DFT results

[r²SCAN] orthorhombic CsLi₂F₃ (Cmc2₁): hole self-trapping energy = 1.50 eV, depth of the in-gap state of the self-trapped hole = 4.49 eV
[r²SCAN] CaSbO2I (Cmcm): hole self-trapping energy = 0.11 eV, depth of the in-gap state of the self-trapped hole = 0.60 eV